{"formula": "SnSSe", "sg": "#164", "case": "2D slab, 2 ML", "xc": "PBE+D3(BJ)", "E_vac − E_VBM [eV]": 6.0}
{"formula": "TiTaC2(110) surface", "sg": "#123", "case": "4.4-Å-thick slab", "xc": "PBEsol", "density of states within about 0.2 eV of the Fermi energy [states/eV per atom]": 0.362}
{"formula": "Ir2Al9(001) surface", "sg": "#14", "case": "13.1-Å-thick slab", "xc": "PBE", "work function [eV]": 4.4}
{"formula": "ε-FeSi-type NiSi", "case": "In at the Si position (InSi), doped with 25% indium", "xc": "LDA", "density of states within about 0.4 eV of the Fermi energy [states/eV per atom]": 0.392}
{"formula": "VWN2(100) surface", "sg": "#44", "case": "5.7-Å-thick slab", "xc": "PBE", "average nearest-neighbor distance ⟨dNN⟩ [Å]": 2.028, "film thickness (nucleus to nucleus) [Å]": 4.056, "shortest interatomic distance [Å]": 1.977}
{"formula": "TiHf2C2N", "sg": "#107", "case": "Mo at the Hf position (MoHf) (next to 2 C and 4 N), 1 in every 10 substituted", "xc": "PBEsol", "lattice parameter along the a axis [Å]": 3.160, "c-axis lattice parameter [Å]": 13.40, "mean distance between the dopant and its 6 nearest neighbours [Å]": 2.248, "volumetric strain based on volume per atom [%]": -1.190}
{"formula": "InGa2Se2S", "sg": "#8", "case": "2D slab, 1L", "xc": "PBE", "theoretical energy gap [eV]": 1.9}
{"formula": "Y3ScO6", "sg": "#146", "case": "La at the Y position (LaY) (site 2 of 3), 1 in every 9 substituted", "xc": "PBE", "lattice parameter along the a axis [Å]": 5.736, "c-axis lattice parameter [Å]": 14.90, "mean distance between the dopant and its 6 nearest neighbours [Å]": 2.442, "volumetric strain based on volume per atom [%]": 1.262}